Calculated properties

[DFT (PBE)] Na2HfWO6 in R-3: heat of formation = -2.56 eV per atom
[PET-OMat-S (machine-learned potential)] ZrSnSe4 in P2/m, sheet, 1 layer (remark: doubtful: it includes the strain energy of another functional's geometry): heat of formation = -0.80 eV per atom